Al2Co2IrPtTi2 in P-4m2, tetragonal | HSE06 hybrid DFT | density of states within about 0.4 eV of the Fermi level: 0.238 states/eV per atom | spin polarisation near the Fermi level: 99.48 % | largest spin moment on one atom: 1.754 μB
AlAsIn3Sb3 in P3m1, trigonal, Al-site Cd, 1 out of 4 | HSE06 hybrid DFT | density of states within about 0.4 eV of the Fermi level: 0.152 states/eV per atom
BiSbSc2Te6 in Pm, monoclinic, isolated sheet, thickness 1 layer | TM (remark: doubtful) | ionization potential: 4.68 eV
CdCl2SSn in Cmcm, orthorhombic | r2SCAN+rVV10 (remark: doubtful) | mean electron effective mass: 0.78 electron masses
CdMg4Te8Zn3 in C2, monoclinic | r2SCAN meta-GGA | volume: 31.9 Å³ per atom
CoIn5 in I4/mcm, tetragonal, Co-site Cu, 1 out of 4 | r2SCAN meta-GGA (remark: doubtful) | substitution energy: -0.34 eV
Zr2Ge in P4/nmm, (100) surface, 9.8 Å film | r2SCAN meta-GGA | mean distance to the nearest neighbour: 2.803 Å | distance between the film's outermost nuclei: 8.367 Å | shortest distance between two atoms: 2.725 Å
Al3MgSr in I-4m2, tetragonal, neutral native Al interstitial, vs. pure elements, 45 atoms/cell | HSE06 hybrid DFT (remark: doubtful: it includes the strain energy of another functional's geometry) | formation energy: 2.10 eV
CdHgSe5Zn3 in Imm2, orthorhombic, (100) surface, film thickness 6.2 Å | DFT (PBEsol) | mean distance to the nearest neighbour: 2.458 Å | distance between the film's outermost nuclei: 4.644 Å | shortest distance between two atoms: 2.403 Å
PdRh2Sc4Zn in R-3m, rhombohedral | HISS | density of states within about 0.4 eV of the Fermi level: 0.414 states/eV per atom
H4MgSr in Cmc2_1, orthorhombic, (010) surface, film thickness 13.3 Å | HSE06 hybrid DFT | electron affinity: 1.67 eV
CsCu4S3 in P4/mmm, tetragonal | r2SCAN meta-GGA | density of states within about 0.4 eV of the Fermi level: 0.506 states/eV per atom